An O atom (bonded to 1 In, 1 Ga and 1 Zn; 2.98 Å from the defect) at an O vacancy holding one H (charge +1; as H on metal; the missing O was bonded to 1 In and 2 Ga; nearest metals Ga at 1.8 Å, In at 2.2 Å, Ga at 2.9 Å, Ga at 3.4 Å and Ga at 3.6 Å) in amorphous indium gallium zinc oxide with an atomic ratio of In:Ga:Zn = 2:3:1 was studied in DFT-r2SCAN (remark: such values missed their lab check; a learned potential made the glass; includes a lasting rearrangement of the glass), where its C_Q (e²qQ/h) of ¹⁷O equals 4.24 MHz and its asymmetry parameter η of the electric field gradient tensor equals 0.46.
Within HSE06+D3(BJ), an S vacancy with added 2 F near the interface of amorphous SiO2 on monolayer MoS2 (1.5 Å into the monolayer MoS2 from interface 1) (remark: one site in one model; one charge is only metastable; a nearby site is lower; a lower state of another sort isn't counted; this method missed its lab check) is found to have an Et − EV (+1/0, ML MoS₂) of -0.13 eV.
Within r2SCAN+rVV10, HF-adsorbed β-Si₃N₄(0001) (1.3 HF per nm², starting termination 6.0 F and 6.0 NH per nm²) (1.50 nm² cell) (remark: a rebuilt layer, which a real surface needn't reach; from a provisional projection) is found to have an average ICOHP of uncleaved silicon–nitrogen back bonds before the surface is modified (raised surface Si with 1 added F attached) of -8.49 eV and a post-modification average ICOHP of the intact back-bonds to N from a raised surface Si coordinated to 1 added F of -8.74 eV.
Within scalar-relativistic r2SCAN, an isolated Nb⁰–Cd⁰ atom pair (lowest electronic state found, head-on collision, by centre-of-mass energy) (remark: not checked against measurements) is found to have a minimum approach distance at an energy of 1 eV of 2.243 Å, a minimum approach distance at an energy of 3 eV of 2.047 Å, a minimum approach distance at an energy of 10 eV of 1.768 Å, a minimum approach distance at an energy of 30 eV of 1.487 Å, a minimum approach distance at an energy of 100 eV of 1.182 Å and a minimum approach distance at an energy of 300 eV of 0.929 Å.
the gas-phase dissociative ionization e⁻ + MoClI → MoCl⁺ + I + 2 e⁻ was studied in CCSD(T)//ωB97X-D3(BJ) (remark: not checked against measurements; includes a large, rough spin-orbit shift), where its thermochemical onset at 0 K equals 10.77 eV.
Within DFT-r2SCAN, an O atom (bonded to 3 In and 1 Zn; 3.26 Å from the defect) at an O vacancy (charge +2; the missing O was bonded to 3 In and 1 Zn; nearest metals In at 2.3 Å, Zn at 2.5 Å, In at 2.7 Å, In at 3.2 Å and In at 3.3 Å) in In-Zn-O in the amorphous phase (In:Zn at. ratio 1:2) (remark: not checked against measurements; a learned potential made the glass; without the cell's charged background, about 0.2 eV higher per unit of positive charge; with the core hole its sign may differ) is found to have an initial-state O 1s core-level binding energy shift relative to the O average in the defect-free film of 0.60 eV and an initial-state oxygen 1s core-electron binding energy minus that of the same atom without the defect of 0.43 eV.
Within CCSD(T)//ωB97X-D3(BJ), the SnI + Br channel of gas-phase SnBrI dissociation (remark: not checked against measurements) is found to have a BDE(0 K) of 3.23 eV.
CaMo₆S₈ (space group R-3, No. 148) (r2SCAN structure) was studied in r2SCAN + spin-orbit coupling, where its areal ballistic conductance for transport normal to the (0001) plane equals 0.228 ×10¹⁵ S/m², its areal ballistic conductance for transport normal to the (10-10) plane equals 0.188 ×10¹⁵ S/m², its areal ballistic conductance for transport normal to the (11-20) plane equals 0.185 ×10¹⁵ S/m² and its areal ballistic conductance for transport normal to the (10-11) plane equals 0.204 ×10¹⁵ S/m².
Within B3LYP-D4/C-PCM, the second transition state in the aqueous cleavage of the Si-O bond of SiF3-OGe(OH)3 (a cluster model of SiGe's oxide) by H3PO4 (3 further explicit waters, etchant at 1 mol/L, associative path; at this point: Si-O forms) is found to have a Si–O(leaving group) distance of 1.648 Å, an imag. freq. (abs. value) of 37 cm^-1, a forming Si–O bond distance of 3.000 Å and an angle between the incoming and leaving groups at the reaction center of 173 °.
Within DFT-PBEsol, the Al (FCC) Sigma 13 (510) STGB with tilt axis [001] (remark: not checked against measurements; the work of separation may be too high) is found to have a work of separation, W_sep of 1.78 J m⁻².
Within CCSD(T)//ωB97X-D3(BJ), the gas-phase dissociation phenol → Ph + OH (remark: not checked against measurements) is found to have a BDE(0 K) of 4.73 eV.
Within DFT-PBEsol, rutile-phase TiO₂ doped substitutionally with 1 Al in place of Ti and interstitially with 1 H per 8 formula units (lowest arrangement found, (001) film at -2% biaxial strain, space group P1, the ideal rutile cell's axes a ≤ b) (remark: not checked against measurements) is found to have a unit cell parameter a of 4.436 Å, a cell parameter along the b axis of 4.555 Å, a c-axis lattice constant of 2.972 Å, a V per formula unit of 30.03 Å3 and a maximum angular distortion of the unit cell from 90° of 0.8 °.